orthorhombic vanadium pentoxide (V₂O₅) in Imm2, element: Li by DFT (r2SCAN) => mean binding energy of lithium atoms in the host's interstices 3.03 eV, average lithium insertion voltage 3.03 V, ΔV/V0 on Li insertion 16.2 %, inserted Li per f.u. 1, ΔE vs. competing phases (Li-filled host) 57 meV/atom
YNbO4 in P2/c, element: Li by SCAN => mean binding energy of lithium atoms in the host's interstices 0.73 eV, average lithium insertion voltage 0.73 V, ΔV/V0 on Li insertion 14.8 %
YV4O8 in P21/c, element: Li by DFT (r2SCAN) => mean binding energy of lithium atoms in the host's interstices 1.72 eV, average lithium insertion voltage 1.72 V, ΔV/V0 on Li insertion 2.2 %, ΔE vs. competing phases (Li-filled host) 18 meV/atom, max. Li insertion strain (fully filled) 1.2 %